Calculated properties

| Formula | Symmetry | System | Method | Computed band-gap energy [eV] |
|---|---|---|---|---|
| MoCr2Co2Be18 | Fd-3m | no spin | DFT-r2SCAN | 0.00 |
| Na<sub>4</sub>Ni<sub>5</sub>O<sub>10</sub> | C2/m | - | r²SCAN+U | 0.89 |
| devitrite (Na<sub>2</sub>Ca<sub>3</sub>Si<sub>6</sub>O<sub>16</sub>) | - | - | an optimally tuned hybrid | 8.19 |
| CaTiN<sub>2</sub> | P4/nmm | - | DFT-HSE06 | 1.94 |
| Cs5Zr2Br2F11 | C2/m | - | DFT-HSE06 | 5.29 |
| Na6Si2O7 | C2 | - | DFT-HSE06 | 4.59 |
| GaBS<sub>3</sub> | Cc | - | DFT-HSE06 | 3.04 |
| LiLaCu<sub>2</sub>P<sub>2</sub> | P-3m1 | - | DFT-HSE06 | 0.00 |